First-principles data

tetragonal AuGa₁₂PtSr₂ [#139], +1% biaxial strain parallel to (100) / GGA-PBEsol / computed band gap: 0.0 eV
WN [P63mc], +1.6% biaxial strain in the (0001) plane, other dimensions held / LDA / computed band gap: 0.0 eV